First-principles data

1. 4H-carborundum (P6_3mc), vacancy–H defect pair (v_Si–H_i), h configuration on the Si sublattice, M(q = 0) = 1 μ_B, M(q = -1) = 2 μ_B: DFT-r2SCAN (remark: may be a broken-symmetry spin state; the spin is unsure; such values missed their lab check) emission linewidth at 0 K for electron capture by the 0 charge state 0.33 eV, luminescence band width at 0 K for capture of a hole by the defect with charge -1 0.33 eV
2. gaseous Cu(MeCp)2, name: bis(methylcyclopentadienyl)copper: G0W0@ωB97X-D3(BJ)//ωB97X-D3(BJ) (remark: not checked against measurements) EB of occupied level 1 (numbered from the HOMO, degenerate levels grouped) 7.0 eV, EB of occupied level 2 (numbered from the HOMO, degenerate levels grouped) 7.3 eV, EB of occupied level 3 (numbered from the HOMO, degenerate levels grouped) 7.8 eV, EB of occupied level 4 (numbered from the HOMO, degenerate levels grouped) 8.3 eV, EB of occupied level 5 (numbered from the HOMO, degenerate levels grouped) 8.3 eV, EB of occupied level 6 (numbered from the HOMO, degenerate levels grouped) 8.6 eV
3. amorphous In-Zn oxide (In:Zn = 5:1), O atom (bonded to 3 In; 2.69 Å from the defect) at interstitial H (charge +1; as a hydroxyl; nearest metals In at 2.6 Å, In at 2.7 Å, In at 2.8 Å, In at 2.9 Å and In at 3.1 Å): DFT-r2SCAN (remark: not checked against measurements; a learned potential made the glass; without the cell's charged background, about 0.2 eV higher per unit of positive charge; with the core hole its sign may differ) initial-state O 1s binding energy relative to the average for oxygen in the defect-free film -0.44 eV, initial-state contribution to the O 1s binding energy shift, referenced to the same atom with no defect present 0.00 eV
4. Si(111), with one H on each top Si atom, reaction Si-H* + SiH(NMe2)3 → Si-SiH(NMe2)2* + HNMe2 (ligand exchange on a hydrogen-ended surface), 1.15 nm² cell: rev-vdW-DF2//r2SCAN+rVV10 (remark: not checked against measurements; a higher saddle may lie on the way; the saddle covers only part of the step) transition-state energy above the adsorbed reactants 1.20 eV, energy of the activated complex with the isolated reactants taken as zero 0.66 eV, transition-state energy relative to the adsorbed products 0.92 eV, maximum rise in energy from any state to a later one on the full reaction and desorption profile 1.20 eV
5. α-aluminium oxide, Ga–vacancy defect pair (Ga_Al–v_Al), charge -2, spin 1/2, about C1 symmetry, nucleus: O with 4 Al at 1.86 to 2.04 Å, 2.48 Å from the atom with the most spin: DFT-HSE06 ¹⁷O A-tensor eigenvalue of smallest magnitude 2.15 MHz, ¹⁷O A-tensor eigenvalue of intermediate magnitude 2.27 MHz, oxygen-17 hyperfine interaction tensor eigenvalue farthest from zero -59.8 MHz, core-polarization contribution to the ¹⁷O isotropic hyperfine coupling constant 17.1 MHz
6. copper dialuminide (I4/mcm), random distribution of Ta on the Al sublattice, concentration 18% on the aluminum sublattice, 11.9 per 100 sites overall: DFT-PBEsol minimum Ta–Ta nearest-neighbor distance 2.60 Å, smallest separation between any tantalum atom and its nearest copper neighbour 2.56 Å, smallest separation between any tantalum atom and its nearest aluminum neighbour 2.61 Å, minimum Cu–Cu nearest-neighbor distance 2.34 Å, smallest separation between any copper atom and its nearest aluminum neighbour 2.37 Å, minimum Al–Al nearest-neighbor distance 2.57 Å
7. A-type lanthanum(III) oxide, F–vacancy defect pair (F_O–v_La), q = -3, S = 1/2, 4-fold coordinated O site with a mean La–O distance of 2.39 Å, approximate Cs symmetry: DFT-HSE06 total spin population on the F atoms 0.07 electrons, total spin population on the La atoms 0.49 electrons, total spin population on the O atoms 0.44 electrons
8. germanium vacancy close to the Ge(001)/Al2O3 interface, 0.6 Å into the Ge from interface 1, the upper (001) face of Ge against Al2O3, at a site bonded to 2 Ge + 2 O: TASK (remark: one site in one model; a metastable level in HSE06; the defect moves or rebonds away from this site; its rebonding leaves an atom further out short of a bond; not converged with the cell's size; the same calculation in HSE06 missed its lab check) ε(-3/-4) − E_VBM, Ge 0.39 eV
9. amorphous In-Ga-Zn oxide (In:Ga:Zn = 10:1:1), O atom (neighbours In at 2.11 Å (which has 5 O), In at 2.17 Å (5 O), In at 2.17 Å (6 O), In at 2.18 Å (6 O)), defect-free, quenched sample 6, 1 eV broadening, energy scale calibrated to ZnO's measured peak: LAK with a full core hole on r2SCAN geometries (remark: such values missed their lab check; a learned potential made the glass) O K-edge absorption threshold (taken at a cross-section of 0.25 Mb) 531.96 eV, intensity-weighted mean energy of the O K-edge absorption (528–548 eV) 538.43 eV, E_peak (O K-edge XAS, peak 1 of 4) 533.9 eV, O K-edge absorption peak energy (2nd of 4 peaks) 537.8 eV, energy of the 3rd of 4 absorption maxima at the oxygen K edge 540.0 eV, location of the 4th of 4 maxima in the O K-edge absorption cross-section 545.4 eV
10. Si at an Al site of the metastable coincidence interface joining the Al-terminated (001) face of θ-CuAl2 to the N-terminated (0001) face of WC-type TaN, one solute per 1.08 nm² of interface, lattice-matched at 3:15 surface cells with a 15° twist, mismatch strain of 0.1% and -3.7% taken up by TaN: DFT-r2SCAN (remark: not checked against measurements; an idealized interface, with no sites tried inside the TaN; the clean interface may be only metastable; a lower structure may exist) energy change on moving the solute from a substitutional site in bulk CuAl2 to the most stable segregation site -0.42 eV
11. the reaction Ni(CH2CHCH2)2* → Ni(CH2CHCH2)(CH2CHCH)* + H* on Ni-terminated δ-Ni2Si(100) (axes b < a < c) precovered with 13.4 Si per nm², 1.05 nm² cell: rev-vdW-DF2 (remark: this method missed its lab check on clean surfaces' barriers; the surface itself rearranges; it binds differently on the clean surface) transition-state energy relative to that on the clean surface, both referenced to the gas phase 0.65 eV
12. hexagonal boron nitride, Si–vacancy defect pair (Si_B–v_B), at the measured lattice, charge -3, spin 1/2, about C1 symmetry, nucleus: Si with 3 N at 1.69 to 1.80 Å, part of the defect and with the most spin: DD-PBE0 on HSE06 geometries Voronoi spin population of the atom 0.554 electrons
13. zircon-type hafnium orthosilicate, Sb replacing Hf (Sb_Hf), total magnetization (μB): 0 for q = +1, 1 for q = 0: DFT-r2SCAN (remark: one charge is never the lowest (negative U)) generalised configuration coordinate offset ΔQ between the +1 and 0 charge states 1.73 amu^½ Å, maximum ionic displacement between the +1 and 0 charge states 0.11 Å
14. gaseous Ti(OMe)4(OMe2), name: (dimethyl ether)tetramethoxotitanium: ωB97M-V//ωB97X-D3(BJ) proportion of O 2p character in the vertically ionised molecular orbital 80 %, proportion of H 1s character in the vertically ionised molecular orbital 13 %, proportion of C 2p character in the vertically ionised molecular orbital 5 %, root-mean-square radius of the orbital emptied on vertical ionisation 2.1 Å
15. Y,Nb co-doped antipolar orthorhombic Pbca HfO2 with 6.25% Y and 6.25% Nb on the cation sites, -2% biaxial strain relative to the polar phase's (001) plane, lowest-energy orientation for this phase, one Hf28Y2Nb2O64 SQS cell: r2SCAN+rVV10 (remark: not checked against measurements) ΔE vs. polar Pca21 film -47.8 meV per formula unit
16. Zn3MgSe4 (P-43m), C replacing Se (C_Se), ordered phase of the alloy: DFT-HSE06 (remark: the host's gap may be too narrow) (-2/-1) level relative to the valence band maximum 1.90 eV, (-2/-1) level's depth below the conduction band minimum 0.74 eV
17. a 4-atom Ti cluster on monolayer MoS2, lowest form found, unreacted with the surface: rev-vdW-DF2 (remark: the same calculation in r2SCAN+rVV10 missed its lab check; the intact adatom is only metastable; rests on an intact structure that is metastable against reacting with the surface) cluster binding energy per atom vs. separated adatoms on the surface (positive = bound) 1.12 eV, single-atom removal energy, referenced to an isolated adatom on the surface 0.68 eV
18. gallium(III) antimonide (F-43m), O_Sb substitutional defect at a 30° Shockley partial with Sb core, Burgers vector 1/6⟨112⟩, line along ⟨110⟩, glide plane (111), core structure: glide set, with its core atoms paired along the line, one defect per 17.3 Å of line: HSE06 on r2SCAN geometries (remark: not checked against measurements; an electronic state is unsure) lowest-formation-energy charge state in the dislocation core, EF at midgap -1 e, most stable charge state in the bulk with the Fermi level at mid-gap -1 e, charge transition level ε(+1/-1) in the bulk, relative to the VBM 0.39 eV
19. Si in place of one Ti atom 3.1 Å below the Si/Ti-terminated TiSi(210) surface, axes b < c < a, Si relaxes off the site: RPBE on rescaled rev-vdW-DF2 geometries (remark: the same calculation in rev-vdW-DF2 missed its lab check on pure metals; a host atom moved far off its site) ΔE_sub (Si from Si(s), Ti to Ti(s)) 3.18 eV, segregation energy E_seg with respect to the same type of site at a depth of 5.1 Å (negative if this site is favoured) -0.63 eV
20. α-cristobalite SiO2(101) with a single-silanol surface concentration of 4.9 × 10¹⁴ cm⁻², reaction O-Al(iBu)2* + NH3 → O-Al(iBu)(NH2)* + isobutane (co-reactant's ligand exchange; following O-H* + Al(iBu)3 → O-Al(iBu)2* + isobutane; the grafted Al is bonded to one O and one OH of the surface), 1.63 nm² supercell: HSE06-D3(BJ)//r2SCAN+rVV10 with a ωB97M-V cluster correction (remark: r2SCAN+rVV10 missed its lab check on barriers; a barrierless path may exist) transition-state energy above the adsorbed reactants 1.08 eV, energy of the activated complex with the isolated reactants taken as zero -0.06 eV, transition-state energy relative to the adsorbed products 0.69 eV
21. homogeneous gas reaction in which Pt(CH3)2(CO)2 oxidatively adds Si2H6 to afford Pt(SiH3)2(CH3)2(CO)2: ωB97M-V//ωB97X-D3(BJ) (remark: this method missed its lab check on activation energies) enthalpy of activation at 298 K (singlet pathway, from separated reactants) 82.1 kJ mol⁻¹
22. the reaction MoO2Cl2(g) + 5 Si2Cl6(g) + 2 H2(g) → MoSi2(s) + 8 SiCl4(g) + 2 H2O(g): optB88-vdW//rev-vdW-DF2 (remark: this method missed its lab check, putting depositions too far uphill) reaction energy (electronic) -2.03 eV, Gibbs free energy of reaction at 200 °C and 1 bar partial pressure of each gas -2.71 eV, Gibbs free energy of reaction at 300 °C and 1 bar partial pressure of each gas -2.88 eV, Gibbs free energy of reaction at 400 °C and 1 bar partial pressure of each gas -3.04 eV
23. α-quartz germanium oxide, Ti replacing Ge (Ti_Ge), total magnetization (μB): 1 for q = +1, 0 for q = 0: DFT-HSE06 (remark: the same atoms are lower as another defect; from an extrapolated curve; such barriers missed their lab check, and real ones can be far lower) classical h⁺ capture barrier (CCD curve crossing, q_initial = 0) 0.17 eV, Marcus barrier for hole capture in charge state 0 0.19 eV
24. sublimation Ga2(C5H12N3)2(NMe2)4(s) → Ga2(C5H12N3)2(NMe2)4(g) (C5H12N3 has SMILES CN(C)C(=[N-])N(C)C), hypothetical molecular crystal isostructural with the Al analogue, space group P-1, 2 f.u. per primitive cell, ordered approximation to a disordered crystal: rev-vdW-DF2 (remark: this method missed its lab check on differences between like compounds; this functional's sublimation energies depend on the pseudopotentials) ΔE_sub (static, no vibrations) 152.8 kJ mol⁻¹, sublimation enthalpy at 298 K, estimated as the static lattice energy magnitude minus 2RT 147.9 kJ mol⁻¹, rigid-molecule static sublimation energy (in-crystal molecular geometry) 160.3 kJ mol⁻¹, ΔE_intra (crystal conformation → relaxed gas-phase conformation) -7.5 kJ mol⁻¹